Computed values

crystal  system  functional  remark  result
gaseous NbCl5(CO)  name: carbonylpentachloroniobium  ωB97M-V//ωB97X-D3(BJ)  -  chlorine 3p content of the orbital vacated by vertical electron removal 100 %; rms radius of the hole orbital for vertical ionization 2.4 Å
gaseous GeN  name: germanium mononitride  ωB97M-V//ωB97X-D3(BJ)  not checked against measurements  first vertical ionization energy 9.54 eV; adiabatic ionisation potential (AIP) 9.19 eV